Computed values

When gaseous MoOCl(NEtMe) (name: chloro(ethylmethylamido)oxomolybdenum) is calculated with G0W0@ωB97X-D3(BJ)//ωB97X-D3(BJ) (remark: not checked against measurements; a ground state's spin is unsure), the binding energy of occupied level 19 (counted from the highest, with levels of like energy grouped) is 16.4 eV, the binding energy of occupied level 20 (counted from the highest, with levels of like energy grouped) is 16.6 eV, the binding energy of occupied level 21 (counted from the highest, with levels of like energy grouped) is 20.1 eV, the binding energy of occupied level 22 (counted from the highest, with levels of like energy grouped) is 22.1 eV, the binding energy of occupied level 23 (counted from the highest, with levels of like energy grouped) is 23.8 eV and the binding energy of occupied level 24 (counted from the highest, with levels of like energy grouped) is 24.6 eV.
We ran G0W0@ωB97X-D3(BJ)//ωB97X-D3(BJ) on gaseous Fe(dmbd) (name: (2,3-dimethylbutadiene)iron) (remark: not checked against measurements) and found that its binding energy of occupied level 19 (counted from the highest, with levels of like energy grouped) is 13.8 eV, its binding energy of occupied level 20 (counted from the highest, with levels of like energy grouped) is 13.9 eV, its binding energy of occupied level 21 (counted from the highest, with levels of like energy grouped) is 14.0 eV, its binding energy of occupied level 22 (counted from the highest, with levels of like energy grouped) is 14.8 eV, its binding energy of occupied level 23 (counted from the highest, with levels of like energy grouped) is 15.1 eV and its binding energy of occupied level 24 (counted from the highest, with levels of like energy grouped) is 15.1 eV.
We ran G0W0@ωB97X-D3(BJ)//ωB97X-D3(BJ) on gaseous ScCl2(OiPr) (name: dichloro(isopropoxo)scandium) (remark: not checked against measurements) and found that its binding energy of occupied level 19 (counted from the highest, with levels of like energy grouped) is 39.9 eV.
We ran G0W0@ωB97X-D3(BJ)//ωB97X-D3(BJ) on gaseous WOF4(OMe2) (name: (dimethyl ether)tetrafluorooxotungsten) (remark: not checked against measurements) and found that its binding energy of occupied level 19 (counted from the highest, with levels of like energy grouped) is 22.6 eV, its binding energy of occupied level 20 (counted from the highest, with levels of like energy grouped) is 24.8 eV, its binding energy of occupied level 21 (counted from the highest, with levels of like energy grouped) is 29.3 eV, its binding energy of occupied level 22 (counted from the highest, with levels of like energy grouped) is 33.5 eV, its binding energy of occupied level 23 (counted from the highest, with levels of like energy grouped) is 36.3 eV and its binding energy of occupied level 24 (counted from the highest, with levels of like energy grouped) is 36.9 eV.
When gaseous Rh(OAc)2 (name: bis(acetato)rhodium) is calculated with G0W0@ωB97X-D3(BJ)//ωB97X-D3(BJ) (remark: not checked against measurements), the binding energy of occupied level 19 (counted from the highest, with levels of like energy grouped) is 30.2 eV and the binding energy of occupied level 20 (counted from the highest, with levels of like energy grouped) is 33.5 eV.
When gaseous PO(OMe)2 (name: dimethoxooxophosphorus) is calculated with G0W0@ωB97X-D3(BJ)//ωB97X-D3(BJ) (remark: not checked against measurements), the binding energy of occupied level 19 (counted from the highest, with levels of like energy grouped) is 24.1 eV, the binding energy of occupied level 20 (counted from the highest, with levels of like energy grouped) is 30.0 eV, the binding energy of occupied level 21 (counted from the highest, with levels of like energy grouped) is 32.1 eV and the binding energy of occupied level 22 (counted from the highest, with levels of like energy grouped) is 33.3 eV.
When gaseous VH(OEt)3 (name: triethoxohydridovanadium) is calculated with G0W0@ωB97X-D3(BJ)//ωB97X-D3(BJ) (remark: not checked against measurements), the binding energy of occupied level 19 (counted from the highest, with levels of like energy grouped) is 23.9 eV and the binding energy of occupied level 20 (counted from the highest, with levels of like energy grouped) is 30.1 eV.
When gaseous Co(acac)2 (name: bis(acetylacetonato)cobalt) is calculated with G0W0@ωB97X-D3(BJ)//ωB97X-D3(BJ) (remark: not checked against measurements), the binding energy of occupied level 19 (counted from the highest, with levels of like energy grouped) is 13.2 eV, the binding energy of occupied level 20 (counted from the highest, with levels of like energy grouped) is 13.6 eV, the binding energy of occupied level 21 (counted from the highest, with levels of like energy grouped) is 13.7 eV, the binding energy of occupied level 22 (counted from the highest, with levels of like energy grouped) is 13.8 eV, the binding energy of occupied level 23 (counted from the highest, with levels of like energy grouped) is 14.1 eV and the binding energy of occupied level 24 (counted from the highest, with levels of like energy grouped) is 14.1 eV.